DFT results

compound & theory & remark & reaction enthalpy at 298 K [kJ/mol] \\
\hline
gas-phase reaction MoOI4 → MoOI3 + I & RPBE//PBE0-D3(BJ) & not checked against measurements & 70.1 \\